DFT results

BaS3 (barium trisulfide) in Aea2, orthorhombic, +1.2% strain applied along the [010] axis by r²SCAN -> lowest zone-center optical phonon frequency (negative if imaginary) 45.53 1/cm, ⟨ε∞⟩ 4.524, orientationally averaged refractive index in the long-wavelength limit 2.127
WPtAg in P4/nmm, tetragonal by BLYP -> average DOS within approximately ±0.2 eV of the Fermi level 0.457 states/eV per atom
MgMnCo2 in P4/mmm, -2.25% biaxial strain in the (001) plane, other dimensions held by PBEsol -> lowest zone-center optical phonon frequency (negative if imaginary) 206.4 1/cm
CdZn3Hg2S5Se in Cm, monoclinic, +2.4% isotropic strain within the (001) plane by Stillinger-Weber (force field) -> lowest zone-center optical phonon frequency (negative if imaginary) 51.19 1/cm
Nb3Sn (niobium-tin) in Pm-3n, cubic, at the lattice parameters of Mo3Sn by PBEsol (remark: doubtful) -> electron-phonon resistivity at 300 K 126.3 micro-ohm cm; vs observed: unstrained Nb3Sn (Pm-3n): resistivity = 80 μΩ cm (273 K)
Rb2MnI4 in I4/mmm, tetragonal, under biaxial strain of -2.25% in the (001) plane, other dimensions fixed by optB86b-vdW+U -> largest atomic spin magnetic moment 4.569 μ_B
AuAg4 in Immm, orthorhombic by EAM (force field) -> bulk elastic modulus 109 GPa
HfNiGe2 in P4/nmm, tetragonal by HSE06 -> bulk elastic modulus 133 GPa